compound  space group  system  method  bulk modulus K [GPa]
Li2CuPb  F-43m  on the lattice of Li2CuSn  PBEsol  69
B3N2P  I-4m2, tetragonal  -  PET-OMAD-S (machine-learned potential)  260
HfTaVC2  R3m, rhombohedral  -  PET-OMAD-S (machine-learned potential)  206
SrAl2Ga2  P-3m1, trigonal  -  r2SCAN  48